First-principles data

Compound	System	Theory	Remark	Initial-state contribution to the O 1s binding energy shift from the average over O atoms in the defect-free film [eV]	O 1s binding energy shift without final-state effects, relative to the same atom in the absence of the defect [eV]
amorphous InGaZnO4 (cooled at 270 K/ps)	O atom (bonded to 1 In, 1 Ga and 2 Zn; 2.81 Å from the defect) at an O vacancy holding one H (charge +1; as H on metal; the missing O was bonded to 1 In, 1 Ga and 2 Zn; nearest metals Ga at 1.9 Å, Zn at 2.0 Å, In at 2.1 Å, Zn at 2.6 Å and Ga at 3.5 Å)	DFT-r2SCAN	not checked against measurements; a learned potential made the glass; without the cell's charged background, about 0.2 eV higher per unit of positive charge; with the core hole its sign may differ	0.14	-0.17